Calculated properties

* yttrium scandium oxide (YSc3O6) [P2_1/m, No. 11]: r2SCANh total magnetic moment per atom 0.00 μB/atom
* hafnium zirconium titanium phosphide (HfZrTi2P2) [Pmc2_1, No. 26]: r²SCAN (remark: the magnetic order is undecided) total magnetic moment per atom 0.09 μB/atom
* Mn2Co3Al [Cmmm], j: 0.9, double counting: fixed, bands: r2scan, kelvin: 600: r2SCAN+DMFT at 600 K with J = 0.9 eV and a fixed double counting relative change in resistivity for a tenfold reduction in the assumed scattering rate 9 %, thermoelectric power factor S²σ of the paramagnetic phase at 600 K from DMFT 1.5 μW/(cm K²), paramagnetic-state electron thermal conductivity at 600 K from dynamical mean-field theory 9.3 W/m-K
* palladium indium oxide (Pd2InO4) [I4_1/a, No. 88], temperature: 300, mass of: In, mass: 40.0: Boltzmann equation in r2SCAN, with In's mass set to 40 (remark: without scattering by electrons; metallic, and in good metals electrons carry most of the heat; the lattice part leaves out scattering by electrons, so may be too high) Tr(κph)/3 at T = 300 K from the phonon Boltzmann equation at the r2SCAN level, with one atomic species assigned a different mass 8.37 W/m-K, r2SCAN Boltzmann-transport lattice thermal conductivity κl along the best-conducting direction at 300 K after mass substitution on one element 9.54 W/m-K, lattice thermal conductivity along the least conductive direction at 300 K (BTE, r2SCAN, one element's atomic mass modified) 6.03 W/m-K, κL,max/κL,min at 300 K (r²SCAN, BTE, mass of one element modified) 1.58, isotopically pure average lattice thermal conductivity at 300 K (r2SCAN, BTE, one element's mass changed) 8.51 W/m-K, a-axis lattice thermal conductivity κ_lat at 300 K with mass substitution on one element (r2SCAN, phonon BTE) 9.54 W/m-K
* α-iron tetraphosphide: HSE calculated E_gap 2.04 eV; vs measured: band gap = 0.32 eV (monoclinic, 300 K, thermal gap, twice the resistivity activation energy, resistivity vs temperature)
* LaCrOTe2 [Pnma, No. 62]: r²SCAN V/N 23.2 Å^3/atom
* kesterite Ag2ZnSnTe4: HSE calculated smallest valence-to-conduction band separation at the same k-point 0.85 eV, calculated electronic band gap Eg with SOC included 0.62 eV
* La3WO7 [Pnma]: HSE static dielectric constant ε0 26.1
* iridium trioxide [R-3c, No. 167]: r²SCAN formation energy -0.59 eV/atom
* Cd2Sn3O8 [C2/m], wavelength: 300, thickness: 2000, diameter: 80, bias: 5, gap: HSE06, bands: semilocal: HSE06, with r2SCAN's spin-orbit correction calculated photodiode band gap 2.91 eV
* SrAg2GeSe4 [I222]: HSE V/N 26.0 Å^3/atom
* thallium arsenide (TlAs) [F-43m, No. 216]: Boltzmann equation in r2SCAN (remark: without scattering by electrons; metallic, and in good metals electrons carry most of the heat; the lattice part leaves out scattering by electrons, so may be too high) lattice thermal conductivity anisotropy ratio κ_max/κ_min at 300 K (BTE, r2SCAN) 1.00, lattice contribution to the thermal conductivity along the least conducting axis at 300 K, calculated by solving the BTE with the r²SCAN functional 9.57 W/m-K, mean phonon thermal conductivity at 300 K calculated with the r2SCAN functional 9.57 W/m-K
* lithium sulfate [P2_1/c, No. 14]: r2SCAN+rVV10 ρ 2.29 g cm⁻³, decomposition energy ΔEd (compound minus competing phases) 43 meV atom⁻¹, cohesive energy Ec 4.56 eV/atom; vs measured: Li2SO4 (monoclinic, P21/c): density = 2.22 g/cm³
* Li6Cd3Tl intermetallic [P2_1/m, No. 11]: G₀W₀@r2SCAN G0W0 electron lifetime at 2 eV 6.4 fs, electron inelastic mean free path λ at 2 eV in the G0W0 approximation 5.0 nm, electron inelastic mean free path λ at 5 eV in the G0W0 approximation 1.3 nm, quasihole lifetime at 2 eV from one-shot GW 3.8 fs, hot-hole inelastic mean free path λh at 2 eV from one-shot GW 2.0 nm
* strontium pyroniobate(111) surface [C2/m, No. 12]: r²SCAN surface energy σ 0.74 J m⁻²
* Sc5In intermetallic [Cmcm, No. 63]: GGA-PBEsol compression modulus 63 GPa